crystal & symmetry & system & theory & remark & result \\
\hline
cubic Cu₂O & Pn-3m, #224 & - & the study of doping limits (r2SCAN, against HSE06's band edges) & - & n-type doping limit below the conduction band minimum 0.51 eV; lowest Fermi level attainable by p-type doping, referenced to the VBM -0.85 eV \\
orthorhombic ZrO₂ & Pca2₁, #29 & point defect Kᵢ & DFT (r2SCAN) & for that concentration alone, with the framework broken & binding energy of a single interstitial K atom -4.32 eV \\
cubic La₃MgN & Pm-3m, #221 & - & DFT (r2SCAN) & - & modulus of rigidity (G) 36 GPa; Young's modulus E 89 GPa \\
trigonal BaMg₂P₂ & P-3m1, #164 & - & hybrid DFT (HSE06) & - & calculated min. direct gap 2.49 eV \\